First-principles data

According to HSE06 hybrid DFT, interstitial Li (Li_{i}) in rutile stannic oxide (net charge +1 e) has a Li–O interatomic distance (4 closest O neighbours) of 1.85 angstrom, a stretching force constant between lithium and each of its 4 nearest oxygen atoms of 3.7 eV/Å², a Li–Sn interatomic distance (4 closest Sn neighbours) of 2.63 angstrom and a stretching force constant between lithium and each of its 4 nearest tin atoms of 3.6 eV/Å².